Calculated properties

Within r2SCAN, Fe3Ir (Fm-3m) is found to have a formation energy per atom of -0.16 eV atom⁻¹.

Within r2SCAN, B72Mg35Th (P6/mmm) is found to have a formation energy per atom of -0.18 eV atom⁻¹.

Within r2SCAN, K2S3SeZnZr (Cm) is found to have a formation energy per atom of -1.48 eV atom⁻¹.

NNaSn (R3m) was studied in HSE06+D3, where its formation energy per atom equals -0.17 eV atom⁻¹.